| formula | method | interface separation energy [J/m²] | shortest film–substrate distance [Å] | interfacial dipole [eV] |
|---|---|---|---|---|
| P-3m1 SnS2(0001) on P63mc AlN(0001)A | r²SCAN+rVV10 | 1.03 | 1.64 | 0.57 |